DFT results

With RPBE, we obtain for the (112) TiCuGe2 surface (P4/nmm) an adsorption energy of atomic nitrogen at the GGA-RPBE level of -0.10 eV.
With RPBE, we obtain for the (001) ReRh2Pt surface (P4mm) an adsorption energy of atomic nitrogen at the GGA-RPBE level of -0.62 eV, an adsorption energy of atomic oxygen at the GGA-RPBE level of 0.32 eV and a difference in energy of adsorption (N minus O) at the GGA-RPBE level of -0.93 eV.
With RPBE, we obtain for the (001) PrFe2Si2 surface (I4/mmm) an adsorption energy of atomic nitrogen at the GGA-RPBE level of 0.25 eV.
Calculations on the (111) C15 SmRu2 surface with RPBE yield an adsorption energy of atomic nitrogen at the GGA-RPBE level of -0.98 eV.
With RPBE, we obtain for the (111) Cu3Au-type ZrIr3 surface an adsorption energy of atomic nitrogen at the GGA-RPBE level of -0.85 eV, an adsorption energy of atomic oxygen at the GGA-RPBE level of -0.30 eV and a difference in energy of adsorption (N minus O) at the GGA-RPBE level of -0.55 eV.
With RPBE, we obtain for the (010) La2Ir2Al surface (Cmce) an adsorption energy of atomic nitrogen at the GGA-RPBE level of -1.05 eV.
Calculations on the (111) SmRu2B2 surface (Fddd) with RPBE yield an adsorption energy of atomic nitrogen at the GGA-RPBE level of -0.86 eV.
Calculations on the (112) surface of LaCuSi (I41md) with RPBE yield an adsorption energy of atomic nitrogen at the GGA-RPBE level of -0.99 eV.
With RPBE, we obtain for the (111) YCoC2 surface (Amm2) an adsorption energy of atomic nitrogen at the GGA-RPBE level of -0.49 eV.
With RPBE, we obtain for the (001) LaRu2P2 surface (I4/mmm) an adsorption energy of atomic nitrogen at the GGA-RPBE level of -0.60 eV, an adsorption energy of atomic oxygen at the GGA-RPBE level of -1.91 eV and a difference in energy of adsorption (N minus O) at the GGA-RPBE level of 1.31 eV.
With RPBE, we obtain for the (001) EuCo2P2 surface (I4/mmm) an adsorption energy of atomic nitrogen at the GGA-RPBE level of -0.96 eV.
With RPBE, we obtain for the (210) ThCoSn surface (Pnma) an adsorption energy of atomic nitrogen at the GGA-RPBE level of -1.79 eV.